Within r2SCAN-D4//ωB97X-D3(BJ) (ωB97X-V for some structures), the gas-phase protolysis Ni(acac)2 + HCl → Ni(acac)Cl + Hacac (Hacac: acetylacetone (enol), acac: acetylacetonate) (remark: the same calculation in ωB97M-V missed its lab check on activation energies; the saddle lies below the separated products; a ground state's spin is unsure) is found to have an enthalpic barrier at 298 K from infinitely separated reactants along the triplet reaction path of -29.8 kJ mol⁻¹.
Within PBE0-D3(BJ)//ωB97X-D3(BJ), the gas-phase formation of W(HCOO)Cl$_{4}$ and HCl from WCl$_{5}$ and HCOOH by protonolysis (remark: the same calculation in ωB97M-V missed its lab check on activation energies; strong spin-orbit coupling is left out) is found to have a H(TS) − H(separated reactants) at 298 K on the doublet (S = 1/2) surface of 9.7 kJ mol⁻¹.
the gas-phase reaction TaH5 + HF → TaH4F + H2 was studied in PBE0-D3(BJ) (remark: not checked against measurements; the reactants first form a complex; the barrier from the reactants' complex may be much higher), where its one-step enthalpic barrier at 298 K, measured from the isolated reactants equals -44.3 kJ mol⁻¹ and its entropy change from separated reactants to the transition state of one step (298 K, 1 bar) equals -134 J/(mol K).
Within PW6B95-D3(BJ)//ωB97X-D3(BJ), the gas-phase reaction Hf(N(CH3)2)3Cp + cyclo[CH2SiH2CH2SiH2] → Hf(CH2SiH2CH2SiH2N(CH3)2)(N(CH3)2)2Cp (second reactant: a molecular model of a carbosilane ring of two Si; surface modeled: a low-k organosilicate) (remark: not checked against measurements; another of the model's groups binds in the highest saddle, which may lie too low) is found to have a ΔH‡ (298 K, singlet path, vs. separated reactants) of 28.1 kJ mol⁻¹.
the gas-phase reaction ZrH4 + H2O → ZrH3(OH) + H2 was studied in CCSD(T)//PBE0-D3(BJ) (remark: not checked against measurements; the reactants first form a complex; the barrier from the reactants' complex may be much higher), where its one-step enthalpic barrier at 298 K, measured from the isolated reactants equals -52.7 kJ mol⁻¹.
Within PBE0-D3(BJ)//ωB97X-D3(BJ), the gas-phase reaction Si(CH3)3(OCH3) + Si(OH)3(Si(OH)3) → Si(CH3)3(Si(OH)3) + Si(OH)3(OCH3) (second reactant: a molecular model of an oxygen vacancy, which is an Si-Si bond; surface modeled: silica) (remark: not checked against measurements) is found to have a ΔH‡ (298 K, singlet path, vs. separated reactants) of 131.3 kJ mol⁻¹.
Within ωB97M-V//PBE0-D3(BJ), the gas-phase reaction SiHMe3 → SiMe2 + CH4 (remark: this method missed its lab check) is found to have a one-step enthalpy of the transition state relative to the reactants at 298 K of 317.6 kJ mol⁻¹, a Gibbs activation energy of the one-step reaction at 298 K and 1 bar of 314 kJ mol⁻¹, a Gibbs activation energy of the one-step reaction at 500 K and 1 bar of 312 kJ mol⁻¹ and a Gibbs activation energy of the one-step reaction at 700 K and 1 bar of 311 kJ mol⁻¹.
the gas-phase formation of SiH$_{2}$ClNHNH$_{2}$ and HCl from SiH$_{2}$Cl$_{2}$ and N$_{2}$H$_{4}$ by protonolysis was studied in PBE0-D3(BJ)//ωB97X-D3(BJ) (remark: the same calculation in ωB97M-V missed its lab check on activation energies; the saddle lies below the separated products), where its ΔH‡ (298 K, singlet path, vs. separated reactants) equals 15.2 kJ mol⁻¹.